DFT results

compound; space group; case; method; remark; result; measured
Na2LiS3; Amm2; -; SevenNet-l3i5 (machine-learned potential); without LO-TO splitting; maximum zone-center phonon frequency (no LO-TO splitting) 422 cm⁻¹; -
Ti3Ir3GeSi2; P-6; -; SevenNet-0 (machine-learned potential); -; "Voigt–Reuss–Hill shear modulus 41.06 GPa; E_VRH 115.2 GPa; C11 271.4 GPa; C12 174.4 GPa; C13 170.0 GPa; C33 227.3 GPa"; -
Mg₂HgSeTe₂; I-4m2; -; PET-OMAD-S (machine-learned potential); without LO-TO splitting; maximum zone-center phonon frequency (no LO-TO splitting) 271 cm⁻¹; -
ScCu2GaO4; P-3m1; -; DFT (r2SCAN); without LO-TO splitting; maximum zone-center phonon frequency (no LO-TO splitting) 753 cm⁻¹; -
Pt₂Ir₂GeSi₃; Pm; -; DFT (PBE); -; "calculated density 12.64 g/cc; average nearest-neighbor distance 2.427 Å; lattice parameter a 5.523 Å; length of lattice vector b 3.601 Å; cell parameter along the c axis 6.154 Å; cell angle beta (conventional cell) 90.19 deg"; -
Sc2InN3; C2/m; +1.5% uniaxial strain along [001]; PET-OMat-S (machine-learned potential); -; mean atomic volume 12 A^3/atom; -
hafnium niobium titanium oxide (HfNbTi₂O₈); Pmmm; biaxially strained by -2% in the (100) plane; DFT (PBE); -; "lattice parameter a 3.124 Å; length of lattice vector b 6.545 Å; cell parameter along the c axis 6.642 Å; calculated density 6.055 g/cc; average nearest-neighbor distance 1.994 Å; min. Hf–1NN distance 2.043 Å"; -
gold bismuth telluride (AuBiTe₂); P3m1; -; DFT (PBEsol); -; mean atomic volume 35 A^3/atom; -
β-Sn; I4₁/amd; -; PBE+SOC; -; "average DOS within approximately ±0.2 eV of the Fermi level 0.461 states/eV per atom; mean Fermi speed 12.66 10⁵ m/s"; -
Hf3Zr3N4; C2/m; -3% uniaxial strain along [001]; DFT (PBE); -; "lattice parameter a 15.92 Å; length of lattice vector b 3.270 Å; cell parameter along the c axis 5.453 Å; calculated density 10.22 g/cc; average nearest-neighbor distance 2.249 Å; min. Zr–1NN distance 2.250 Å"; -
Cu₂PbGeSe₄; I-4; biaxially strained by -3% in the (001) plane; DFT (PBE); -; "ΔE vs. the undeformed cell 6.916 meV atom⁻¹; mean biaxial stress (tension positive) -1.420 GPa"; -
WSTe; R3m; -; PBE0@PBE; -; calculated band gap E_g 1.5 eV; -
ordered ZnS₀.₅Se₀.₅; P3m1; -1.5% uniaxial strain parallel to [11-20]; HSE06@PBE; -; calculated band gap E_g 2.3 eV; -
MnFePtNi; Pmmm; +1% biaxial strain in the (001) plane; DFT (PBE); -; mean atomic volume 13 A^3/atom; -
ordered Mg₀.₅Zn₀.₅O; P3m1; 17% unlike-species pairs, P3m1 ordering; PBEsol+D3(BJ); doubtful: it includes the strain energy of another functional's geometry; ΔE relative to the P3m1 ordered structure (33% unlike pairs) 2.247 meV atom⁻¹; -
yttrium thallium bromide (YTlBr₄); Cmmm; -; DFT (PBEsol); -; mean atomic volume 38 A^3/atom; -
Hf2ZrNbO8; Cmmm; -; DFT (r2SCAN); -; formation enthalpy -3.5 eV atom⁻¹; -
Sb4SeS; Pc; -; DFT (PBEsol); -; formation enthalpy 0.0 eV atom⁻¹; -
Sn₃S₂Se₄; C2/m; -; MACE-MPA-0+D3(BJ) (machine-learned potential); -; formation enthalpy -0.5 eV atom⁻¹; -
iron iodide (FeI₂); P-3m1; -; r2SCAN+rVV10; -; magnetic moment 1.3 μB per atom; -
Sc₃AlB₂N₆; Amm2; -; rev-vdW-DF2; -; formation enthalpy -0.8 eV atom⁻¹; -
CdHgPCl; Pmm2; +1.2% biaxial strain in the (010) plane; PBE+D3(BJ); -; lowest zone-centre optic mode frequency (negative when imaginary) 51.27 cm⁻¹; -
β-Sn₃N₄; -; -4.5% uniaxial strain parallel to [0001]; DFT (PBEsol); -; "lattice parameter a 8.940 Å; cell parameter along the c axis 3.280 Å; calculated density 6.028 g/cc; average nearest-neighbor distance 2.013 Å; min. N–1NN distance 2.011 Å; longest N bond length in the first coordination shell 2.056 Å"; unstrained Sn3N4 (γ, spinel, Fd-3m): density = 7.42 g/cm³
vanadium tin telluride (VSnTe₄); P-3m1; -; PBE+D3(BJ); -; magnetic moment 0.2 μB per atom; -